1. InGe2Te4 [R-3m, #166]: rev-vdW-DF2 ρ 6.29 g/cc, formation energy with respect to competing phases 18 meV per atom, DOS at EF 0.35 per eV per atom